Within HSE06, a native N interstitial in hexagonal GaN (charge +2, spin 1/2, about C1 symmetry, nucleus: Ga with 4 N at 1.91 to 1.96 Å, 4.64 Å from the atom with the most spin) (remark: the isotropic part lacks core polarization) is found to have a smallest-magnitude principal value of the ⁶⁹Ga hyperfine tensor of 8.51 MHz, a ⁶⁹Ga A-tensor eigenvalue of intermediate magnitude of 8.62 MHz and a largest-magnitude principal value of the ⁶⁹Ga hyperfine tensor of 12.7 MHz.